Simulation summary

With LDA, we obtain for Cd3ZnS3Se [Imm2] an electron effective mass m* of 0.09 m_0.
With PET-OMat-S (machine-learned potential), we obtain for NiCu2Sn [Pmmn, orthorhombic] (remark: without LO-TO splitting) a maximum zone-center phonon frequency (no LO-TO splitting) of 225 cm⁻¹.
With PBE+D3(BJ), we obtain for ordered GaTe0.25Se0.75 [P3m1, trigonal] (+1.6% (0001) biaxial strain) a strain component in the direction normal to (0001) of -1.081 %.
With r²SCAN, we obtain for ZnPb [Pmma] a cell volume per atom of 24.5 Å3/atom.